hafnium niobium carbide (HfNbC₂) in #166, biaxially strained by +1% in the (11-20) plane | DFT (PBEsol) | Fermi velocity averaged over the Fermi surface 6.295 10⁵ m/s | directionally averaged bare plasma frequency 5.712 eV | ⟨ρλ⟩ (orientational average) 10.38 10⁻¹⁶ Ω m² | E_strain 4.333 meV/atom | avg. in-plane stress (+ = tension) 5.947 GPa
Al4PAs3 in Pmm2 | AM05 | heat of formation -0.4 eV atom⁻¹
WNi3Zn2 in P4/mmm | DFT (PBEsol) | resistivity–mean free path product in the basal plane 9.306 10⁻¹⁶ Ω m² | out-of-plane (c-axis) ρλ product 12.28 10⁻¹⁶ Ω m² | νH 0.298 | polycrystalline longitudinal sound velocity 5.361 km s⁻¹ | aggregate shear-wave velocity VS 2.873 km s⁻¹ | elastic Debye temperature θD 417.6 K
niobium gallium carbide (Nb₂GaC) in #160 | r2SCAN+SOC | electronic DOS in a window of about ±0.2 eV centered on the Fermi energy 0.381 states/eV per atom | Fermi velocity averaged over the Fermi surface 4.939 10⁵ m/s